Computed values

nickel disilicide (NiSi₂) [Fm3̄m], titanium interstitial (Tiᵢ) by RPBE + defect scattering theory (remark: not checked against measurements; the real crystal may never be dilute in its defects) => Δρ0/c in the dilute limit 11.8 μΩ cm per at.%